| Crystal | System | Theory | Remark | Film thickness from the topmost atom of the uncoated substrate to the topmost atom of the monolayer, ignoring hydrogen [Å] |
|---|---|---|---|---|
| clean alpha-Al$_{2}$O$_{3}$ (0001) | ordered monolayer of the thiol C6H5F9S (R-SH → RS* + H*, R = 1H,1H,2H,2H-perfluorohexyl, H* on a surface anion), 2.56 molecules/nm², 1 per cell | rev-vdW-DF2 | this kind of calculation missed its lab check | 7.2 |